Simulation summary

TaNbN2 (P-3m1), under +1.2% of biaxial strain in the (0001) plane by PBE → density of states within about 0.4 eV of the Fermi level 0.206 states/eV per atom
Ruddlesden–Popper Sr3Ti2O7 (I4/mmm), N substituting for O (site 3 of 3), 14.3% N by LDA+U → net spin moment of the cell 1 μB, largest spin moment on one atom 0.472 μB
ordered Zr₀.₂₅Ti₀.₇₅O₂ (Pm, No. 6), neutral oxygen-site vacancy (site 8 of 8), 24-atom cell, from the pure elements by MACE-MPA-0 (machine-learned potential) (remark: doubtful) → formation energy 5.17 eV
GeSi₂C₃ (P3m1, No. 156), neutral carbon-site vacancy (next to 3 Ge and 1 Si), 24-atom cell by PBE → mean outward shift of the defect site's first shell of neighbours -0.013 Å, largest shift of a host atom 0.026 Å
rocksalt NbC (Fm3̄m, No. 225), (0 0 1)-oriented surface, 13.5 Å film by PBEsol → work function 3.78 eV [experiment: NbC (Fm-3m): work function 3.8 eV]
Ti (Fm-3m), Hf substituting for Ti, 1 in 27 by PBE → lattice constant a 4.124 Å, mean distance from the doped site to its 12 nearest neighbours 2.951 Å, change in volume per atom 1.145 %
FeCl₃, hafnium replacing iron in a sheet, 1 in 8 by MACE-MPA-0 (machine-learned potential) → substitution energy -5.80 eV
Ti2CN (Pmmn), (100) surface, 9.0 Å film by optB88-vdW (remark: doubtful: it includes the strain energy of another functional's geometry) → surface energy 3.53 J/m²
MgZn (C2/m), (001) surface, 18.4 Å film by PBE → calculated band gap 0.00 eV [experiment: bulk MgZn (oP4 (AuCd type), Pmma): band gap 0 eV (a metal, no gap)]
Fe₂Ni₃ (C2/m, No. 12), (1 0 0)-oriented surface, 3.6 Å film by PBEsol → density of states within about 0.2 eV of the Fermi level 1.200 states/eV per atom, spin polarisation near the Fermi level -71.43 %, largest spin moment on one atom 2.842 μB
LiHS (Pmc2₁, No. 26), neutral hydrogen-site vacancy (site 1 of 2), 24-atom cell, from the pure elements by SevenNet-0 (machine-learned potential) → formation energy 1.16 eV
Cu (Fm-3m) by PBE → lattice constant a 3.643 Å, density 8.728 g/cm³, mean distance to the nearest neighbour 2.576 Å, shortest distance between two atoms 2.576 Å [experiment: a = 3.607 Å (face-centered cubic, 293 K, printed as angstrom, possibly old kX scale), density 8.9 g/cm³ (fcc)]
Al₂NP (P3m1, No. 156), neutral interstitial phosphorus, under -2% of biaxial strain in the (0001) plane (on the ordered crystal's own axes), 36-atom cell, from the pure elements by PW91 (remark: doubtful: it includes the strain energy of another functional's geometry) → formation energy 2.43 eV
ordered Hf₀.₂₅Zr₀.₅Ti₀.₂₅N (Pmm2, No. 25), neutral zirconium-site vacancy (site 1 of 2), 32-atom cell, from the pure elements by r2SCAN → formation energy 4.72 eV
PbTe, (001) film, about 10 Å thick by HSE06 → calculated band gap 1.22 eV
Ga2NAs (P3m1), (11-20) surface, 5.4 Å film by RPBE → calculated smallest direct gap 1.004 eV